We ran DD-r2SCAN on S on C's site next to a vacancy of C in 4H-SiC in P63mc (in its lowest form at each charge) (remark: not checked against measurements) and found that its defect relaxation volume in charge state +2 at E$_F$ = E$_{VBM}$ is 7.9 Å³, its ΔV$_{rel}$ (q = +2, E$_F$ = E$_C$) is 8.9 Å³, its gradient of formation energy against tensile biaxial strain, (001) plane, charge +2, p-type limit (E$_F$ at VBM) is -168 meV/%, its dE_f/dε for uniaxial stress ∥ [100] (ε > 0 in tension, q = +2, E$_F$ = E$_{VBM}$, min. over orientations) is -87 meV/% and its maximum strain derivative of the defect formation energy over orientations, uniaxial tension along [100], charge state +2, Fermi level at the VBM is -27 meV/%.
We ran DFT-HSE06 on a Fe–Zn defect pair (Fe$_\text{Ga}$–Zn$_\text{Ga}$) in β-Ga$_2$O$_3$ (in its lowest form at each charge) (remark: the spin is unsure; not checked against measurements) and found that its defect relaxation volume in charge state +1 at E$_F$ = E$_{VBM}$ is -0.9 Å³ and its ΔV$_{rel}$ (q = +1, E$_F$ = E$_C$) is 6.5 Å³.
When a La–Nb defect pair (La$_\text{Hf}$–Nb$_\text{Hf}$) in monoclinic HfO$_2$ (in its lowest form at each charge) is calculated with DFT-r2SCAN (remark: not checked against measurements), the defect relaxation volume in charge state +1 at E$_F$ = E$_{VBM}$ is 10.3 Å³ and the ΔV$_{rel}$ (q = +1, E$_F$ = E$_C$) is 11.2 Å³.
When a Ca–Zr defect pair (Ca$_\text{Al}$–Zr$_\text{Al}$) in w-AlN (in its lowest form at each charge) is calculated with DFT-r2SCAN (remark: not checked against measurements), the defect relaxation volume in charge state -1 at E$_F$ = E$_{VBM}$ is 22.1 Å³, the ΔV$_{rel}$ (q = -1, E$_F$ = E$_C$) is 15.3 Å³, the gradient of formation energy against tensile biaxial strain, (001) plane, charge -1, p-type limit (E$_F$ at VBM) is -689 meV/%, the dE_f/dε for uniaxial stress ∥ [100] (ε > 0 in tension, q = -1, E$_F$ = E$_{VBM}$, min. over orientations) is -264 meV/% and the maximum strain derivative of the defect formation energy over orientations, uniaxial tension along [100], charge state -1, Fermi level at the VBM is -237 meV/%.
When Tc on Zn's site in wurtzite ZnO in P63mc (in its lowest form at each charge) is calculated with HSEsol (remark: not checked against measurements), the defect relaxation volume in charge state +3 at E$_F$ = E$_{VBM}$ is 16.2 Å³, the ΔV$_{rel}$ (q = +3, E$_F$ = E$_C$) is 23.2 Å³, the gradient of formation energy against tensile biaxial strain, (001) plane, charge +3, p-type limit (E$_F$ at VBM) is -257 meV/% and the strain derivative of the defect formation energy under uniaxial tension along [100], charge state +3, Fermi level at the VBM is -70 meV/%.
When Ga on Zr's site next to Ga on Zr's site in monoclinic ZrO2 in P21/c (in its lowest form at each charge) is calculated with DFT-r2SCAN (remark: not checked against measurements), the defect relaxation volume in charge state -2 at E$_F$ = E$_{VBM}$ is 0.4 Å³, the ΔV$_{rel}$ (q = -2, E$_F$ = E$_C$) is 0.2 Å³, the gradient of formation energy against tensile biaxial strain, (001) plane, charge -2, p-type limit (E$_F$ at VBM) is 150 meV/% and the strain derivative of the defect formation energy under uniaxial tension along [100], charge state -2, Fermi level at the VBM is -59 meV/%.
We ran DFT-HSE06 on a Be–vacancy defect pair (Be$_\text{Ca}$–Vac$_\text{Ca}$) in fluorite CaF$_2$ (in the lowest form on its migration path) (remark: not checked against measurements) and found that its defect relaxation volume in charge state -2 at E$_F$ = E$_{VBM}$ is 18.3 Å³ and its ΔV$_{rel}$ (q = -2, E$_F$ = E$_C$) is -6.1 Å³.
We ran DFT-HSE06 on Te incorporated on the O sublattice in sapphire (Al$_2$O$_3$) (in its lowest form at each charge) (remark: not checked against measurements) and found that its V$_{rel}$ (q = 0) is 28.1 Å³, its biaxial strain coefficient of the formation energy, (001) plane, tensile strain positive, charge state q = 0 is -721 meV/%, its dE_f/dε for uniaxial stress ∥ [100] (ε > 0 in tension, q = 0, min. over orientations) is -274 meV/% and its dE_f/dε for uniaxial stress ∥ [100] (ε > 0 in tension, q = 0, max. over orientations) is -242 meV/%.